DFT (r2SCAN) predicts that O_i in bixbyite O3Y2 (charge state -2) (remark: such values missed their lab check, which had only other elements) has an initial-state Y 3d binding-energy shift from the perfect crystal (mean over 3 atoms 2.2 Å from the defect's centre, the lower in value of 2 sorts there) of -0.71 eV and an initial-state Y 3d binding-energy shift from the perfect crystal (one atom 2.2 Å from the defect's centre, the higher in value of 2 sorts there) of -0.63 eV.